Calculated properties

DFT (r2SCAN) predicts that hafnium titanium zinc nitride (HfTiZnN) (#63) has a volume of 13.7 Å³ per atom.

DFT (r2SCAN) predicts that lanthanum nickel phosphide (LaNiP) (#194) has a volume of 19.1 Å³ per atom.

r²SCAN+rVV10 predicts that copper tin bromide (CuSnBr3) (#12) has a volume of 28.2 Å³ per atom.

r²SCAN+rVV10 predicts that ordered Tl2Te0.5Se2.5 (#87) has a volume of 27.3 Å³ per atom.

r²SCAN+rVV10 gives ordered Cs0.5K1.5O (#224) a volume of 23.5 Å³ per atom.

DFT (r2SCAN) gives the Mg-Ga compound Mg4Ga3 (#176) a volume of 19.4 Å³ per atom.

DFT (r2SCAN) predicts that the Mg-Ni-Al compound MgNiAl9 (#194) has a volume of 17.1 Å³ per atom.

DFT (r2SCAN) predicts that BiAsO3 (P21/c) has a volume of 16.1 Å³ per atom.